Calculated properties

monoclinic Zr3Nb4N7 (Cm) | DFT-r2SCAN | DOS within ~0.4 eV of EF: 0.281 states/eV per atom
hexagonal Ti3SiGe2 (P6_3/mmc), neutral Ti-site vacancy (VTi) (next to 6 Ge), calculated in a cell of 36 atoms | HISS | DOS within ~0.4 eV of EF: 0.281 states/eV per atom